Calculated properties

| Formula | Space group | Theory | Density of states within about 0.2 eV of the Fermi level [states/eV per atom] | Largest spin moment on one atom [μB] |
|---|---|---|---|---|
| Ga$_{2}$Cr$_{2}$Y | I4/mmm | MS1 | 0.568 | 3.141 |